Computed values

Calculations on the (101) surface of Cu1 Ir2 in I4/mcm, tetragonal (8.8 Å thick film) with RPBE (remark: doubtful: it includes the strain energy of another functional's geometry) yield a surface energy per unit area of 0.73 J m⁻².
With MACE-MPA-0+D3(BJ) (machine-learned potential), we obtain for the (11-20) surface of MgCd4Se3Te2 in R3m (4.4 Å film) a surface energy per unit area of 0.36 J m⁻².
Calculations on the (11-20) surface of Cu2 I1 N2 Sc1 in P-6m2, hexagonal (9.7 Å thick film) with PET-MAD-S 1.6 (machine-learned potential) yield a surface energy per unit area of 0.52 J m⁻².
With r2SCAN meta-GGA, we obtain for the (010) surface of ordered TaW0.5Mo0.5Si4 in Cmm2, orthorhombic (8.0 Å thick film) a surface energy per unit area of 2.21 J m⁻².
With DFT (PBEsol), we obtain for the (100) surface of O2 Si1 in Pna21, orthorhombic (10.2 Å thick film) a surface energy per unit area of 2.05 J m⁻². Experimentally, O2 Si1 (amorphous) has a mean surface energy of 0.259 J/m² (296 K, heat of solution).
Calculations on the (111) surface of Tl2WCl6 in Fm-3m (17.4 Å film) with DFT (PBEsol) (remark: doubtful: it includes the strain energy of another functional's geometry) yield a surface energy per unit area of 0.06 J m⁻².
With MACE-MPA-0 (machine-learned potential), we obtain for the (010) surface of orthorhombic KCNS (9.9 Å thick film) a surface energy per unit area of 0.20 J m⁻².
Calculations on the (110) surface of Ge4 Sc1 Ta1 in F222, orthorhombic (6.7 Å thick film) with PET-OMat-S (machine-learned potential) yield a surface energy per unit area of 1.18 J m⁻².
With DFT (PBE), we obtain for the (110) surface of rock-salt PbS (12.5 Å thick film) (remark: doubtful: it includes the strain energy of another functional's geometry) a surface energy per unit area of 0.38 J m⁻².
With DFT (PBEsol), we obtain for the (110) surface of Al1 Cu1 Ga1 in F-43m, cubic (12.2 Å thick film) a surface energy per unit area of 1.26 J m⁻².
Calculations on the (100) surface of Ge3 Pb1 Si2 in I-4m2, tetragonal (8.2 Å thick film) with PET-OMAD-S (machine-learned potential) yield a surface energy per unit area of 0.77 J m⁻².
Calculations on the (100) surface of ZrTiSi2 in Pmn21 (5.6 Å film) with DFT (PBE) (remark: doubtful: it includes the strain energy of another functional's geometry) yield a surface energy per unit area of 1.81 J m⁻².